PET-OMAD-S+D3(BJ) (machine-learned potential) run on Ga4TeSe2S (R3m), +3% (0001) biaxial strain finished: E_strain = 13.57 meV per atom, average in-plane stress (σ_xx + σ_yy)/2 (tensile > 0) = 2.947 GPa
GFN1-xTB (tight binding) run on W2Mo2S7Se (Pm), -0.5% (001) biaxial strain finished: calculated E_gap = 1.4 eV